| compound | space group | case | theory | result |
|---|---|---|---|---|
| WCo3 | P4/mmm | - | PBEsol+DMFT | largest lasting magnetic moment of any d shell in the paramagnetic regime 0.980 Bohr magnetons; maximum equal-time d-shell moment 1.674 Bohr magnetons; quasiparticle mass renormalisation 2.491 |
| tetragonal NiSiP2 | No. 115 | C222 ordering | PBEsol+DMFT | largest lasting magnetic moment of any d shell in the paramagnetic regime 0.089 Bohr magnetons; maximum equal-time d-shell moment 1.019 Bohr magnetons; quasiparticle mass renormalisation 1.231 |
| AuVS2 | R-3m | at 15 GPa | PBEsol+DMFT | largest lasting magnetic moment of any d shell in the paramagnetic regime 0.223 Bohr magnetons; maximum equal-time d-shell moment 1.823 Bohr magnetons; quasiparticle mass renormalisation 1.223 |
| tetragonal Co3Pt2Pd2Ni | No. 115 | - | PBEsol+DMFT | largest lasting magnetic moment of any d shell in the paramagnetic regime 1.779 Bohr magnetons; maximum equal-time d-shell moment 1.969 Bohr magnetons |
| tetragonal WRuCu | No. 107 | - | PBEsol+DMFT | largest lasting magnetic moment of any d shell in the paramagnetic regime 0.202 Bohr magnetons; maximum equal-time d-shell moment 1.514 Bohr magnetons; quasiparticle mass renormalisation 1.149 |
| CrPtNi6 | P4/mmm | - | PBEsol+DMFT | largest lasting magnetic moment of any d shell in the paramagnetic regime 1.820 Bohr magnetons; maximum equal-time d-shell moment 2.691 Bohr magnetons; quasiparticle mass renormalisation 2.194 |
| Na3VSe4 | Immm | - | PBEsol+DMFT | largest lasting magnetic moment of any d shell in the paramagnetic regime 0.097 Bohr magnetons; maximum equal-time d-shell moment 1.710 Bohr magnetons |
| L21 MnCo2Si | - | - | PBEsol+DMFT | largest lasting magnetic moment of any d shell in the paramagnetic regime 3.276 Bohr magnetons; maximum equal-time d-shell moment 3.481 Bohr magnetons |
| tetragonal TiPt2Al | No. 123 | -3% (001) biaxial strain | PBEsol+DMFT | largest lasting magnetic moment of any d shell in the paramagnetic regime 0.224 Bohr magnetons; maximum equal-time d-shell moment 1.628 Bohr magnetons; quasiparticle mass renormalisation 1.190 |
| HfMnGaC | P-6m2 | - | PBEsol+DMFT | largest lasting magnetic moment of any d shell in the paramagnetic regime 0.965 Bohr magnetons; maximum equal-time d-shell moment 2.133 Bohr magnetons; quasiparticle mass renormalisation 2.027 |
| TiMnFe2Ir2Al2 | P-4m2 | P-4m2 order with 100% unlike pairs | PBEsol+DMFT | largest lasting magnetic moment of any d shell in the paramagnetic regime 3.004 Bohr magnetons; maximum equal-time d-shell moment 3.279 Bohr magnetons |
| tetragonal Fe7Pt | No. 139 | - | PBEsol+DMFT | largest lasting magnetic moment of any d shell in the paramagnetic regime 2.072 Bohr magnetons; maximum equal-time d-shell moment 2.516 Bohr magnetons |